DFT results

| crystal | space group | functional | result | lab value |
|---|---|---|---|---|
| Hf4Ni2C | Fd-3m | DFT (r2SCAN) | density 12.62 g/cm³; energy above competing phases 54 meV/atom; cohesive energy 6.62 eV/atom; states at Fermi level 0.64 per eV per atom | - |
| rock-salt PbTe | Fm-3m | DFT (r2SCAN) | density 7.96 g/cm³; energy above competing phases -297 meV/atom; cohesive energy 3.05 eV/atom | density 8.16 g/cm³ (given as specific gravity), cohesive energy 465 kJ/mol (heats of formation) |
| Th(NH2)N | P2_1/c | r²SCAN+rVV10 | density 7.86 g/cm³; cohesive energy 5.25 eV/atom | Th(NH2)N (R-3m): density 6.97 g/cm³ (powder, directly measured, not X-ray) |
| NbCoGa5 | P4/mmm | DFT (r2SCAN) | density 7.83 g/cm³; energy above competing phases 76 meV/atom; cohesive energy 3.83 eV/atom; states at Fermi level 0.42 per eV per atom | - |
| Li6SnGe2O9 | C2 | DFT (r2SCAN) | density 4.64 g/cm³; energy above competing phases 10 meV/atom; cohesive energy 4.66 eV/atom | - |
| ScAg2In | Fm-3m | DFT-PBE | density 7.93 g/cm³; energy above competing phases -47 meV/atom; cohesive energy 3.19 eV/atom; states at Fermi level 0.42 per eV per atom | - |
| erbium dialuminide (ErAl2) | P6/mmm | DFT (r2SCAN) | density 6.05 g/cm³; energy above competing phases 41 meV/atom; states at Fermi level 0.35 per eV per atom | ErAl2 (Fd-3m): density 6.203 g/cm³ (X-ray density) |
| LaEuAsSe | P4/mmm | r²SCAN+rVV10 | density 6.44 g/cm³; energy above competing phases 14 meV/atom; cohesive energy 5.18 eV/atom; states at Fermi level 0.49 per eV per atom | - |